First-principles data

SnAlMg₄ (space group P4/mmm) by DFT (LDA) (remark: doubtful: it includes the strain energy of another functional's geometry) => formation energy -0.04 eV/atom
gamma''-Ni₃Nb, +1% axial strain in the [001] direction by DFT (r2SCAN) => mean transverse strain -0.330 %
TaAu (space group Cmcm) by DFT (LDA) => volume 16.8 Å³/atom
zinc-blende CdS, +0.75% axial strain in the [111] direction by GW (G0W0 from HSE06) => theoretical smallest direct gap 2.474 eV; vs experimental value: unstrained CdS (cubic, F-43m): band gap 2.5 eV (direct)
TlRb₂KCl₆ (space group R3̄) by SG4 => mean electron effective mass 0.86 m_e
PtNb₇ (space group P4/mmm) by hybrid DFT (HSE06) => elastic constant C33 322.3 GPa, elastic constant C44 66.62 GPa, Poisson's ratio (Hill average) 0.333, longitudinal speed of sound in a polycrystal 5.496 km/s, transverse speed of sound in a polycrystal 2.753 km/s, elastic Debye temperature 354.8 K
ZnHgMgSe₃ (space group P3m1), -3% biaxial (112̄0) strain at constant perpendicular cell length by DFT (r2SCAN) (remark: without LO-TO splitting) => highest zone-center phonon frequency 319 cm-1
SiC₂N₄ (space group Pn3̄m) by hybrid DFT (HSE06) => theoretical band gap 5.57 eV